Computed values

Compound, Symmetry, Theory, Remark, Energy of formation [eV/atom]
ordered Si0.5Ge2.5N4, "Pm, monoclinic", DFT-PBEsol, doubtful, -0.30
Ag2Cu3, "R-3m, rhombohedral", AM05, doubtful: it includes the strain energy of another functional's geometry, 0.11